Calculated properties

SevenNet-l3i5 (machine-learned potential) run on Zr5Al2C3 (space group R-3m), -3% biaxial strain in the (0001) plane finished: energy difference ΔE with respect to the unstrained lattice = 26.70 meV/atom, ⟨σ∥⟩ (tension positive) = -9.095 GPa
PBE run on tetragonal barium dioxide, -1% isotropic strain within the (110) plane finished: energy difference ΔE with respect to the unstrained lattice = 1.622 meV/atom, ⟨σ∥⟩ (tension positive) = -1.388 GPa